HfZrMoZn [P4mm, no. 99], Ti<sub>Zr</sub>, 1 in 8
functional: PET-OMAD-S (machine-learned potential)
ΔE<sub>sub</sub>: 0.07 eV

AuAg5 [P-62m], Pd substituting for Ag (next to 9 Ag and 3 Au), 1 in 30
functional: SOGGA
remark: doubtful: it includes the strain energy of another functional's geometry
ΔE<sub>sub</sub>: -0.25 eV

D022 vanadium trialuminide, Ta<sub>Al</sub> (site 2 of 2), 1 in 27
functional: DFT (PBEsol)
ΔE<sub>sub</sub>: 1.60 eV

Ta2Ru5Al3 [P-1], Si substituting for Al (site 1 of 2), 1 in 9
functional: r2SCAN+D3(BJ)
ΔE<sub>sub</sub>: -0.07 eV

SrVNiAs<sub>2</sub> [I-4m2, no. 119], Zn<sub>Ni</sub>, 1 in 5
functional: DFT (PBEsol)
ΔE<sub>sub</sub>: 0.84 eV

TiFe<sub>3</sub>C [Pm-3m, no. 221], W<sub>Ti</sub>, 1 in 8
functional: r2SCAN meta-GGA
ΔE<sub>sub</sub>: 1.75 eV

WAs2 [C2/m], Fe substituting for W, 1 in 12
functional: DFT (PBEsol)
ΔE<sub>sub</sub>: 0.24 eV

B2 cobalt aluminide [Pm-3m, no. 221], As<sub>Co</sub>, 1 in 16
functional: DFT (PBEsol)
ΔE<sub>sub</sub>: 2.93 eV

ordered CdS<sub>0.5</sub>Te<sub>0.5</sub> [P3m1, no. 156], N<sub>S</sub> (site 2 of 3), 1 in 9
functional: r2SCAN+D4
remark: doubtful: it includes the strain energy of another functional's geometry
ΔE<sub>sub</sub>: 3.73 eV

KFeAs [P4/nmm, no. 129], Co<sub>Fe</sub>, 1 in 8
functional: r2SCAN meta-GGA
remark: doubtful: it includes the strain energy of another functional's geometry
ΔE<sub>sub</sub>: -0.77 eV

CaCuO<sub>2</sub> [P4/mmm, no. 123], Sc<sub>Ca</sub>, 1 in 8
functional: PET-OMAD-S (machine-learned potential)
ΔE<sub>sub</sub>: -1.46 eV

Ti<sub>3</sub>Ni<sub>4</sub> [R-3, no. 148], Lu<sub>Ti</sub>, 1 in 12
functional: r2SCAN meta-GGA
ΔE<sub>sub</sub>: 0.30 eV

LaPd<sub>2</sub>Sb<sub>2</sub> [Cmme, no. 67], Ca<sub>La</sub>, 1 in 6
functional: r2SCAN meta-GGA
ΔE<sub>sub</sub>: 1.06 eV

Fe<sub>2</sub>Co<sub>3</sub>Pt<sub>2</sub>Ni [C2, no. 5], Li<sub>Ni</sub>, 1 in 4
functional: r2SCAN meta-GGA
remark: doubtful: it includes the strain energy of another functional's geometry
ΔE<sub>sub</sub>: -0.04 eV

In<sub>6</sub>PAs<sub>2</sub>Sb<sub>3</sub> [P1, no. 1], Ga<sub>In</sub> (site 5 of 6), 1 in 12
functional: SOGGA
ΔE<sub>sub</sub>: -0.22 eV

Tl5F3Br2 [C2/m], Cl substituting for F (4-fold site), 1 in 9
functional: SevenNet-0 (machine-learned potential)
ΔE<sub>sub</sub>: 1.36 eV

stannite Cu<sub>2</sub>ZnSiTe<sub>4</sub>, Sc<sub>Zn</sub>, 1 in 5
functional: r2SCAN meta-GGA
remark: doubtful
ΔE<sub>sub</sub>: -0.77 eV

Pd9Ag2Sn [P4/mmm], In substituting for Sn, 1 in 4
functional: r2SCAN+D3(BJ)-ATM
ΔE<sub>sub</sub>: 0.05 eV

FeSeO3F [P21/c], S substituting for O (site 1 of 3), 1 in 24
functional: DFT (PBEsol)
remark: not the ground state; doubtful: the cell isn't fully relaxed
ΔE<sub>sub</sub>: 2.47 eV

Ti<sub>5</sub>Ru<sub>4</sub>Ga [P4/mmm, no. 123], Al<sub>Ga</sub>, 1 in 4
functional: r2SCAN+SOC
remark: doubtful: it includes the strain energy of another functional's geometry
ΔE<sub>sub</sub>: 0.15 eV

YScInN<sub>3</sub> [Pmmn, no. 59], Sn<sub>In</sub>, 1 in 8
functional: SCAN+rVV10
remark: doubtful: it includes the strain energy of another functional's geometry
ΔE<sub>sub</sub>: 1.32 eV

Ta<sub>5</sub>Mo<sub>3</sub> [Pmm2, no. 25], Nb<sub>Mo</sub> (next to 2 Mo and 6 Ta), 1 in 12
functional: PET-OMAD-S (machine-learned potential)
ΔE<sub>sub</sub>: 0.32 eV

BaCu<sub>6</sub>SeTe<sub>6</sub> [P2, no. 3], Bi<sub>Te</sub> (site 2 of 4), 1 in 12
functional: r2SCAN+SOC
remark: doubtful: it includes the strain energy of another functional's geometry
ΔE<sub>sub</sub>: 0.98 eV

Nb<sub>3</sub>Si<sub>2</sub> [P4/mbm, no. 127], Zn<sub>Nb</sub> (6-fold site), 1 in 18
functional: rev-vdW-DF2
remark: doubtful: it includes the strain energy of another functional's geometry
ΔE<sub>sub</sub>: 2.33 eV

wurtzite-stannite MgCu<sub>2</sub>SiS<sub>4</sub>, Pd<sub>Si</sub>, 1 in 4
functional: TM
remark: doubtful: it includes the strain energy of another functional's geometry
ΔE<sub>sub</sub>: 2.91 eV

chalcopyrite copper aluminum ditelluride, Ni<sub>Cu</sub>, 1 in 8
functional: r2SCAN meta-GGA
remark: doubtful: the run may have ended in a false, metastable or unconverged electronic or spin state
ΔE<sub>sub</sub>: 0.75 eV

Pt<sub>3</sub>Se<sub>4</sub>Te<sub>2</sub> [R3, no. 146], Br<sub>Te</sub> (site 2 of 2), 1 in 8
functional: optB88-vdW
remark: doubtful: it includes the strain energy of another functional's geometry
ΔE<sub>sub</sub>: 0.27 eV

InGaZnO4 [R3m], Zr substituting for Zn, 1 in 7
functional: SOGGA
remark: doubtful: it includes the strain energy of another functional's geometry
ΔE<sub>sub</sub>: -2.81 eV

Hf<sub>2</sub>Pt<sub>2</sub>S<sub>3</sub>Se<sub>5</sub> [P3m1, no. 156], Sc<sub>Hf</sub> (site 2 of 2), 1 in 8
functional: rVV10
ΔE<sub>sub</sub>: -0.40 eV

3C-silicon carbide, substitutional vanadium impurity at the Si site, 1 in 27
functional: r2SCAN+rVV10
ΔE<sub>sub</sub>: 2.24 eV

Sc<sub>9</sub>ZrAl<sub>2</sub> [P4/mmm, no. 123], Sn<sub>Al</sub>, 1 in 4
functional: r2SCAN+SOC
remark: doubtful: it includes the strain energy of another functional's geometry
ΔE<sub>sub</sub>: -0.84 eV

Sc8GeAs5 [I-4], Lu substituting for Sc (site 2 of 2), 1 in 16
functional: TM
remark: doubtful: it includes the strain energy of another functional's geometry
ΔE<sub>sub</sub>: 0.14 eV